DFT results

WC gives V_P⁰ (site 4 of 4) in Ga₆P₄AsSb (P3m1, no. 156) (36-atom supercell, referenced to the pure elements) (remark: doubtful: it includes the strain energy of another functional's geometry) a formation energy of 3.16 eV.
DFT (r2SCAN) gives anti-NiAs-type NbN a lattice constant a of 2.970 Å and a lattice constant c of 5.580 Å. In experiments on it, a = 2.968, c = 5.548 Å (hexagonal).
r2SCAN+SOC predicts that a (001)-oriented surface of LuSn₂ (Cmcm, no. 63) (10.6 Å slab) has a density of states within about 0.2 eV of the Fermi level of 0.562 states/eV per atom.
HSE06+D3(BJ) gives a sheet of N2SI2 (P21/c) (1 layer) an ionization energy of 6.19 eV.
hybrid DFT (HSE06) predicts that a (110)-oriented surface of FePt₅ (P4/mmm, no. 123) (7.7 Å slab) has a spin polarisation near the Fermi level of -5.98 % and a largest spin moment on one atom of 3.741 μB.
DFT (r2SCAN) predicts that V2IrC (R3m) has a density of states within about 0.2 eV of the Fermi level of 0.509 states/eV per atom and a mean Fermi velocity of 3.158 10⁵ m/s.
DFT (PBEsol) gives a (11-20) film of Ba2Pt (about 9 Å thick, with Pd for the outermost Pt) a work function of 2.34 eV.
hybrid DFT (HSE06) gives a thin film exposing the (100) face of VZnGa₂ (approximately 9 Å thick, with Mo on the outermost V sites) (remark: doubtful) a work function of 4.39 eV.